DFT results

Boltzmann equation in the hybrid HSE06, with S's mass set to 16 gives Ga₂SiS (I4̄2d, No. 122) (temperature: 300, mass of: S, mass: 16.0) a direction-averaged lattice thermal conductivity κ_lat at room temperature from the HSE06 phonon BTE with one element's atomic mass altered of 14.21 W/mK, a lattice thermal conductivity along the most conductive direction at room temperature from the Boltzmann transport equation (HSE06, atomic mass of one element changed) of 14.81 W/mK, a smallest principal value of the HSE06 BTE lattice thermal conductivity tensor at room temperature with the mass of one element artificially altered of 13.92 W/mK, a κph along the most conductive direction divided by κph along the least conductive at room temperature (Peierls–Boltzmann equation, HSE06, one element's mass artificially changed) of 1.06, an average isotopically pure lattice thermal conductivity at room temperature (BTE, HSE06, atomic mass of one element changed) of 14.53 W/mK and an average fractional linewidth Γ/ω at room temperature from the HSE06 phonon BTE with a fictitious mass for one atomic species of 0.81 %. hybrid DFT (HSE06) predicts that TiO₂ (P3̄1m, No. 162) has a total magnetic moment per atom of 0.00 μB/atom. r²SCAN+rVV10 gives Sr₃Bi₂Br₂ (P4/nmm, No. 129) a width of the transparency window above the lowest plasmon of 0.00 eV, a width of the hyperbolic energy window of 1.24 eV, a chroma √(a*² + b*²) of 3, a CIELAB lightness of 56, a red–green coordinate a* of 3 and a b* of -2. r²SCAN+U predicts that CuMg2O3 (Immm) has an enthalpy of formation of -2.24 eV atom⁻¹. hybrid DFT (HSE06) gives chalcopyrite AgGaTe₂ a theoretical lowest direct bandgap of 1.25 eV. When it is measured, the band gap is 1.32 eV (chalcopyrite, 300 K). Boltzmann equation in r²SCAN+rVV10 predicts that Ag₃InGa₂Se₆ (I4̄, No. 82) has a ratio of coherence conductivity κc to total lattice thermal conductivity κL at room temperature (BTE with the r2SCAN functional) of 39.00 %, a κph anisotropy ratio (max/min, 300 K, r2SCAN-BTE) of 1.18, a smallest principal value of the lattice thermal conductivity tensor at room temperature from the Boltzmann transport equation with r²SCAN of 0.43 W/mK, a mean ratio of phonon line width to phonon frequency at room temperature (DFT-BTE, r2SCAN) of 6.70 % and an orientation-averaged phonon thermal conductivity at room temperature from r²SCAN Boltzmann transport calculations of 0.48 W/mK. DFT (r2SCAN) gives ZnGa2SnN4 (Pmn21) an average volume per atom of 12.4 Å³ per atom. DFT (r2SCAN) predicts that Cr₃TiN₄ (P6̄m2, No. 187) has a theoretical bandgap energy of 0.00 eV. DFT (r2SCAN) predicts that In2WO4 (P-3m1) has a density of 5.87 g/cc, a signed distance to the hull of all other phases (positive above) of 138 meV per atom and an E_coh per atom of 5.10 eV atom⁻¹. hybrid DFT (HSE06) gives La2HfO2N2 (Pbam) a theoretical lowest direct bandgap of 1.75 eV. G0W0 with spin-orbit coupling gives NbOCl (R3m, No. 160) a theoretical bandgap energy of 1.17 eV. perturbation theory (r²SCAN) predicts that Ba₂ZnTeO₆ (Fm3̄m, No. 225) (temperature: 300, bands: hse06, carriers: electrons, doping: 19) has an ε∞ used in AMSET of 4.3. r²SCAN, quasi-harmonic to first order gives rhombohedral SmOF a r²SCAN orientation-averaged coefficient of linear thermal expansion at room temperature of 11.2 10⁻⁶/K, a r2SCAN average linear TEC in the range 300–1000 K of 12.4 10⁻⁶/K, a mode-averaged Grüneisen parameter at room temperature calculated with the r²SCAN functional of 1.87, an isochoric temperature derivative of pressure at room temperature from r2SCAN of 4.59 MPa/K, an axial thermal expansivity along a at room temperature from r²SCAN of 9.7 10⁻⁶/K and a coefficient of thermal expansion αb in the b direction at room temperature calculated with r2SCAN of 9.7 10⁻⁶/K. DFT (r2SCAN) predicts that the (10-11) surface of NaAu2Tl (P63/mmc) has a WF of 3.21 eV. the Bethe-Salpeter equation for an X-ray absorption spectrum (on r²SCAN's bands) predicts that MgAlNOF₆ (Imma, No. 74) has a σ_abs at the first N K-edge XAS peak (BSE) of 17.12 Mb. r²SCAN+rVV10 predicts that Mg₃SbAs (P3m1, No. 156) has a theoretical bandgap energy of 0.98 eV.